compound	space group	theory	result
Sb4Se3SI4	Pm, #6	r²SCAN+rVV10	mean Bader charge (Sb) 1.07 e; mean Bader charge (Se) -0.61 e; mean Bader charge (S) -0.80 e; mean Bader charge (I) -0.41 e
NaMgPO4	Pnma	r²SCAN	mean Bader charge (Na) 0.88 e; mean Bader charge (Mg) 1.78 e; mean Bader charge (P) 3.87 e; mean Bader charge (O) -1.63 e
Rh2Hf2Sc	Cmcm, #63	r²SCAN	mean Bader charge (Sc) 1.52 e; mean Bader charge (Hf) 0.99 e; mean Bader charge (Rh) -1.75 e
Au4RbCsP2	I-4m2, #119	r²SCAN+rVV10	mean Bader charge (Cs) 0.81 e; mean Bader charge (Rb) 0.84 e; mean Bader charge (Au) -0.33 e; mean Bader charge (P) -0.17 e
Zn7Co5Zr	Imm2, #44	r²SCAN	mean Bader charge (Zr) 1.61 e; mean Bader charge (Co) -0.27 e; mean Bader charge (Zn) -0.03 e
PaNa3Ge2S6	C2/m, #12	r²SCAN	mean Bader charge (Na) 0.86 e; mean Bader charge (Pa) 2.32 e; mean Bader charge (Ge) 0.94 e; mean Bader charge (S) -1.13 e
LaAgIn2	Cmcm	r²SCAN	mean Bader charge (La) 1.51 e; mean Bader charge (Ag) -0.82 e; mean Bader charge (In) -0.34 e
RhGe4P4	P1, #1	r²SCAN	mean Bader charge (Rh) -0.20 e; mean Bader charge (Ge) 0.59 e; mean Bader charge (P) -0.54 e